Compound & Symmetry & Functional & Mixing enthalpy with respect to Cmcm WO$_{2}$F$_{2}$ and Cmcm MoO$_{2}$F$_{2}$ [meV per atom] \\
\hline
Mo3WO8F8 & Imm2 & r2SCAN+rVV10 & 3.497 \\